Simulation summary

According to MN12-SX, Cu2GaAlTe2Se2 [C2] has a calculated band gap of 1.55 eV. According to LDA, CrAg8 [I4/mmm] has a calculated band gap of 0.00 eV. At the rVV10+U level, manganese thiogallate (MnGa2S4) [I-4, #82] shows a largest spin moment on one atom of 4.517 μB. At the r2SCAN level, In4BP3Sb2 [Cm, #8] (remark: doubtful: the gap is so narrow that the bands may be inverted) shows a mean electron mass of 0.24 electron masses. According to PBEsol, ordered Mg1.5Zn0.5SiO4 [P-3m1, #164] has a lowest optical phonon at the zone centre (negative if imaginary) of 128.1 cm⁻¹, a mean electronic relative permittivity of 3.139, a mean lattice thermal conductivity at 300 K of 4.123 W/(m K), a lattice thermal conductivity across the c axis at 300 K of 3.004 W/(m K), a lattice thermal conductivity along the c axis at 300 K of 6.362 W/(m K) and a mean lattice thermal conductivity at 300 K with a single isotope of each element of 4.194 W/(m K). At the vdW-DF-cx level, intermetallic HfZn3 [P63/mmc, #194] (remark: doubtful: it includes the strain energy of another functional's geometry) shows an energy of formation of -0.23 eV per atom. At the r2SCAN level, YNiSb [P63/mmc] shows an energy of formation of -0.91 eV per atom. According to LDA, CsRbHgGeSe4 [I-4] has a mean electron mass of 0.26 electron masses. At the r2SCAN level, intermetallic IrRhZnGa [F-43m, #216] shows a resistivity at 300 K of 3.1 μΩ cm. According to PBEsol, ScInS2 [R-3m] has a lowest optical phonon at the zone centre (negative if imaginary) of 51.36 cm⁻¹. According to HSE06, scandium aluminum nitride (Sc6AlN7) [Immm, #71] (ε_biax = -1.6% in the (001) plane) has a calculated smallest direct gap of 1.377 eV, an energy relative to the unstrained cell of 9.317 meV/atom and a mean in-plane stress, positive in tension of -8.763 GPa. At the MACE-MPA-0 (machine-learned potential) level, In4Al4P3As5 [Cm] shows an elastic Debye temperature of 300.6 K. According to rVV10, Mo3SSe4Te [Cm, #8] (-3.6% equibiaxial strain in (100), other strain components zero) has a mean in-plane stress, positive in tension of -6.543 GPa. At the r2SCAN level, Cs3H2F [Immm, #71] shows an energy of formation of -1.12 eV per atom. At the GW (G₀W₀@HSE06) level, copper aluminum tin telluride (CuAlSnTe4) [I-4, #82] shows a calculated smallest direct gap of 1.497 eV. At the HSE06+D3(BJ) level, Mo2W2Se7S [Cm] (-0.5% uniaxial strain along [001]) shows a calculated band gap of 1.33 eV.